Task: estimate the PBEsol ΔSCF on r2SCAN+rVV10 geometries result for a surface Ta atom (bonded to 5 N, and to O of the adsorbate; 0.6 Å below the adsorbate-free surface's top heavy atom; one of 2 alike) beside reacted HCOOH (split into CHO2 (on Ta) and H (on N)) on uncovered, distorted (100) face of TaN in its cubic phase (surface concentration Γ = 0.65 nm⁻²) (remark: its lab check passed, but had no case like this; the thin slab distorts; the surface is metastable, as it has a lower form; the slab is probably too thin, so it may be 0.4 eV off; other products may be lower).
Answer: Ta 4f7/2 relative binding energy (substrate line set to zero) -0.03 eV

Q: What does transition-state theory on r2SCAN+rVV10 give for bis(ethylcyclopentadienyl)ruthenium adsorbed on W (110), bare (1.13 nm² supercell) (remark: crowded by its periodic images; the adsorbed molecule has a nearly broken bond)?
A: The Arrhenius parameter E_a of molecular desorption at 250 °C is 4.53 eV, the log10(ν_des / s⁻¹) for desorption of the intact molecule at 250 °C is 18.9, the log10 k_des (k_des in s⁻¹) for desorption of the intact molecule at 150 °C is -35.0, the log10 k_des (k_des in s⁻¹) for desorption of the intact molecule at 250 °C is -24.7, the log10 k_des (k_des in s⁻¹) for desorption of the intact molecule at 350 °C is -17.7 and the log10 k_des (k_des in s⁻¹) for desorption of the intact molecule at 450 °C is -12.7.

Q: What does r2SCAN-D4//PBE0-D3(BJ) give for the gas-phase reaction TePhCl → TeCl + Ph (remark: not checked against measurements; spin-orbit coupling is treated only roughly)?
A: The DH_298 (bond dissociation enthalpy) is 241.3 kJ mol⁻¹.

Task: estimate the r2SCAN+rVV10//rev-vdW-DF2 result for AlF_ads + H_ads → Al_ads + HF_ads on the (111) surface of molybdenum (remark: the same calculation in rev-vdW-DF2 missed its lab check).
Answer: activation energy relative to the separately adsorbed reactants 2.23 eV

Q: What does r2SCAN+rVV10 give for an N atom (in C5H15N2Si; bonded to 2 C and Si; accepting an H bond from O) of the adsorbed product of the step O-H* + SiMe2(NMe2)2 → O-SiMe(NMe2)2* + CH4 on amorphous SiO2 with 4.1 OH per nm² (coverage 0.69 per nm²) (remark: one small patch, and a learned potential made the glass; the surface is metastable, as it has a lower form; the product may have lower forms)?
A: The length of the N–C bond is 1.47 Å, the length of the N–Si bond is 1.76 Å, the r(H···A) as hydrogen-bond acceptor from O–H is 1.75 Å and the perpendicular height above the outermost heavy atom of the adsorbate-free substrate is 1.2 Å.

Q: What does ωB97M-V//ωB97X-D3(BJ) give for gaseous SiHClBrI (name: bromochloroiodosilane)?
A: The first vertical ionization energy is 9.99 eV and the adiabatic ionization energy is 9.72 eV.

Task: estimate the r2SCAN+rVV10 result for a free-standing (10-11) film of 6 cation layers cut from hexagonal (P-3m1) La2O3 (Miller indices referred to a 3.9 × 3.9 × 6.1 Å cell, clean surface) (remark: not checked against measurements).
Answer: layer-averaged cation Bader charge (cation layer 1 from the surface, mean of top and bottom) 2.01 e, layer-averaged cation Bader charge (cation layer 2 from the surface, mean of top and bottom) 2.08 e and layer-averaged cation Bader charge (cation layer 3 from the surface, mean of top and bottom) 2.07 e

Q: What does a collision-limit estimate on ωB97M-V//PBE0-D3(BJ) give for the gas-phase reaction ZnCl(OCH2CF3) → ZnCl + OCH2CF3 (remark: not checked against measurements; unsure, as CCSD(T) disagrees)?
A: The log10 of the upper limit to the high-pressure-limit rate constant (s⁻¹) at 200 °C is -21.2, the log10 of the upper limit to the high-pressure-limit rate constant (s⁻¹) at 300 °C is -14.2 and the log10 of the upper limit to the high-pressure-limit rate constant (s⁻¹) at 400 °C is -9.3.

Task: estimate the r2SCAN+rVV10 result for the reaction Si-O + H2O → Si-OH + H-O of one molecule with one Si-O bond in H-containing amorphous SiOCN (11 at.% H, simulated as Si40O40N18C10H14) (one typical scissile bond of 1.63 Å, first coordination shell of the attacked Si: 2 O, 1 N, 1 C, of the leaving O: 2 Si subtending 126°) (remark: the glass is a bond-switching model; the attacked bond doesn't fully break).
Answer: ZPE correction to the TS energy (relative to the gas-phase molecule and the empty glass) -0.01 eV and zero-point contribution to the energy of reaction (referenced to the isolated molecule and pristine glass) 0.12 eV

Q: What does r2SCAN on r2SCAN+rVV10 geometries give for a surface In atom (bonded to 3 P; 0.7 Å below the surface's top heavy atom; one of 6 alike) of bare InP (110) substrate?
A: The ground-state Bader charge of In is 0.84 e and the atoms-in-molecules (AIM) charge on In with the core vacancy present and its charge counted is 0.95 e.

Task: estimate the HSE06 result for a Si vacancy near the interface of HfO2/SiO2 on Si0.75Ge0.25(001) strained to Si (1.7 Å into the Si0.75Ge0.25 from interface 1, the upper (001) face of Si0.75Ge0.25 against SiO2, at a site bonded to 1 Ge + 3 Si) (remark: one site in one model; a metastable level; a nearby site is lower; a lower state of another sort isn't counted; includes a wider rearrangement of the stack; this method missed its lab check).
Answer: thermodynamic charge-state transition energy (0/-1) from the valence band top of Si0.75Ge0.25 0.40 eV, thermodynamic transition level (0/-1), energy below the conduction band edge of Si0.75Ge0.25 0.52 eV, defect level (0/-1) above E_V of a-SiO2 4.62 eV, E_CBM(a-SiO2) − ε(0/-1) 2.86 eV, defect level (0/-1) above E_V of a-HfO2 3.86 eV and E_CBM(a-HfO2) − ε(0/-1) 1.70 eV

Q: What does r2SCAN with HSE06 band edges give for an Ir substitutional on Al in AlN (remark: spin-orbit coupling matters here, and is left out; less sure for a partly filled d or f shell; a charge may not be stable; an unsure finite-size correction; the host's gap may be too narrow)?
A: The (-3/-4) defect level above the top of the valence band is 5.55 eV and the (-3/-4) defect level below the bottom of the conduction band is 0.04 eV.

Task: estimate the transition-state theory on r2SCAN+rVV10 result for the reaction WF6 → WF5* + F* at a full inhibitor layer of aniline (bound by aniline → C6H6N* + ½ H2; 4.5 per nm²) on clean (100) surface of TiN (lateral cell area 1.78 nm², under 10 Pa of gas) (remark: not checked against measurements; from a constrained structure, not a true saddle; the top may be a constrained point on the way into the layer; with estimated vibrations).
Answer: Arrhenius activation energy at 400 °C, relative to the adsorbed state 1.34 eV, log10(ν / s⁻¹) of the reaction out of the adsorbed state at 400 °C 12.2, log10 of the surface reaction rate constant relative to the adsorbed state, k in s⁻¹, T = 400 °C 2.2 and log10 of the reactive uptake coefficient at 400 °C -10.1

Task: estimate the LAK on r2SCAN geometries result for an O atom (bonded to 2 In and 1 Ga at 1.85 to 2.14 Å) (the lower in coupling of 2 such) in a-InGaZnO4 cooled at a rate of 270 × 10¹² K/s (undefected host, quenched structure no. 5) (remark: such values missed their lab check; a learned potential made the glass).
Answer: ¹⁷O quadrupolar coupling constant C_Q 4.00 MHz

Task: estimate the harmonic transition-state theory on optB88-vdW//rev-vdW-DF2 result for CH2CHC* dissociation to CHCHC* + H* at the (111) surface of rhodium (remark: the same calculation in rev-vdW-DF2 missed its lab check on barriers).
Answer: log₁₀ of the forward rate constant k_f (s⁻¹) at 200 °C 7.2, log₁₀ of the forward rate constant k_f (s⁻¹) at 300 °C 8.2, log₁₀ of the forward rate constant k_f (s⁻¹) at 400 °C 9.0 and log10 of the backward rate constant in site⁻¹ s⁻¹ at 300 °C and unit coverages 8.3

Q: What does detailed balance with unit sticking on r2SCAN+rVV10//rev-vdW-DF2 give for adsorbed SiF2 on Si-terminated tetragonal WSi2(112) (remark: the same calculation in rev-vdW-DF2 missed its lab check on binding energies)?
A: The lg(k_des/s⁻¹) at T = 200 °C is -6.8, the lg(k_des/s⁻¹) at T = 300 °C is -2.7 and the lg(k_des/s⁻¹) at T = 400 °C is 0.2.

Task: estimate the ωB97M-V//ωB97X-D3(BJ) result for gaseous HNSi (name: iminosilylene).
Answer: spin multiplicity of the ground state 1

Q: What does r2SCAN on r2SCAN+rVV10 geometries give for one triplet O2 molecule in phosphosilicate glass with one P to eight Si (modelled as Si32P4O74) (at one cell's bottleneck, centred 2.11 Å from the nearest atom of the undisturbed glass, closest contact O to O 2.49 Å) (remark: not checked against measurements; the glass is a bond-switching model; the search can miss sites where the gas takes an electron or reacts)?
A: The energy barrier for permeation from the gas phase to the highest saddle point on the most favourable path through the glass is 0.77 eV and the migration barrier from the lowest-energy site to the highest saddle point on the most favorable path through the glass is 0.87 eV.

Task: estimate the ωB97M-V//ωB97X-D3(BJ) result for the gas-phase dissociation P(OEt)⁺ → P + OEt⁺ (rearranged) (remark: not checked against measurements).
Answer: energy of dissociation at 0 K 1.98 eV

Task: estimate the r2SCAN result for the fcc Al Σ11[1-10](554)/(-1-18) ATGB (remark: this method missed its lab check).
Answer: interfacial energy of the grain boundary 0.478 J m-2 and grain boundary excess volume per unit area 0.26 Å

Q: What does ωB97M-V//ωB97X-D3(BJ) give for the gas-phase dissociation ZnMe(NCO)⁻ → ZnMe⁻ + NCO (remark: not checked against measurements)?
A: The energy of dissociation at 0 K is 4.01 eV.

Q: What does r2SCAN + transition-state theory give for vacant O site in amorphous In–Zn oxide (In:Zn = 1:2) (averaged over samples) (remark: a learned potential made the glass; not checked against measurements)?
A: The E_a from an Arrhenius fit of the defect diffusivity over 100–400 °C, charge state +2 is 1.16 eV.

Q: What does r2SCAN+rVV10 give for a single Cu adatom on Ni(111) (remark: this method missed its lab check on barriers)?
A: The surface migration energy by the hopping mechanism, easiest direction is 0.085 eV.

Task: estimate the r2SCAN+rVV10//rev-vdW-DF2 result for the reaction CH3C(CH)NCHCHNC(CH)CH3* → CH3C(CH)NCHCHN* + CH3CCH* on Al/Ni-terminated NiAl(110) (remark: not checked against measurements).
Answer: energy change of the surface reaction, each species adsorbed on its own -0.50 eV